[r²SCAN ΔSCF on r²SCAN+rVV10 geometries] ZnO(0001) (wurtzite, hydroxylated, 5.6 bridging OH/nm²), surface Zn atom (bonded to 4 O; 1.3 Å below the adsorbate-free surface's top heavy atom; one of 2 alike) beside intact adsorbed Cl2, coverage 0.92 per nm² (remark: its lab check passed, but had no case like this; the slab has an unscreened polarization field; partly dissociated, with a bond stretched by over 18%; the slab's own field lowers the top's lines by roughly 0.2 eV against the substrate's; its calibration, in a metal, may not carry over; at best metastable, as a reacted form is lower; a bond of the surface opens): core-level Zn 2p3/2 binding energy (from the vacuum level of the adsorbate-free surface, calibrated to one measured line) = 1024.70 eV
[HSE06 ΔSCF on r²SCAN+rVV10 geometries] Si0.5Ge0.5(100) surface with OH bound to the Si atom and H to the Ge atom of each dimer, on alternating sides of the row, Zn atom (in C2H5Zn; bonded to C, and to O and Ge of the surface) of reacted ZnEt2 (split into C2H5Zn (on Ge and O) and C2H5 (on Si)), coverage 0.82 per nm² (remark: its lab check passed, but had no case like this; one random arrangement of the alloy; its calibration, in a metal, may not carry over; other products may be lower): core-level Zn 2p3/2 binding energy (from the vacuum level of the adsorbate-free surface, calibrated to one measured line) = 1026.48 eV
[RPBE ΔSCF on r²SCAN+rVV10 geometries] Ru(0001), with a quarter layer of O in hcp hollows (2×2), Zn atom (in CH3Zn; bonded to C, and to 3 Ru of the surface) of reacted ZnMe2 (split into CH3Zn (on Ru) and CH3 (on Ru)), coverage 0.99 per nm² (remark: its lab check passed, but had no case like this; its calibration, in a metal, may not carry over; other products may be lower): core-level Zn 2p3/2 binding energy (from the Fermi level, calibrated to one measured line) = 1021.09 eV
[r²SCAN ΔSCF on r²SCAN+rVV10 geometries] pristine rhodium (111) substrate, Zn atom (bonded to 3 Rh of the surface) of the adsorbed product of the step ZnEt* → Zn* + Et* (earlier: ZnEt2 dissociates at its bond to Et), coverage 1.01 per nm² (remark: its lab check passed, but had no case like this; its calibration, in a metal, may not carry over; the product may have lower forms): core-level Zn 2p3/2 binding energy (from the Fermi level, calibrated to one measured line) = 1020.99 eV
[r²SCAN ΔSCF on r²SCAN+rVV10 geometries] amorphous Al2O3 with 7.2 OH per nm², Zn atom (in C2H5Zn; bonded to C, and to 2 O of the surface) of the adsorbed product of the step O-H* + ZnEt2 → O-ZnEt* + C2H6, coverage 0.90 per nm² (remark: its lab check passed, but had no case like this; one small patch, and a learned potential made the glass; the surface is metastable, as it has a lower form; its calibration, in a metal, may not carry over; the product may have lower forms): core-level Zn 2p3/2 binding energy (from the vacuum level of the adsorbate-free surface, calibrated to one measured line) = 1027.68 eV